1. orthorhombic NbTiO4 (No. 65): PBEsol+DMFT max. long-lived d moment (PM state) 0.190 μB, max. d-shell μ_inst 1.445 μB, ratio of the quasiparticle effective mass to the band mass 1.188
2. MgCuF4 (P21/c): PBEsol+DMFT max. long-lived d moment (PM state) 0.971 μB, max. d-shell μ_inst 0.987 μB
3. cubic Rh3Pt (No. 221): PBEsol+DMFT max. long-lived d moment (PM state) 0.158 μB, max. d-shell μ_inst 1.318 μB, ratio of the quasiparticle effective mass to the band mass 1.200
4. cubic Co4ZrMg (No. 216): PBEsol+DMFT max. long-lived d moment (PM state) 0.407 μB, max. d-shell μ_inst 1.486 μB, ratio of the quasiparticle effective mass to the band mass 1.718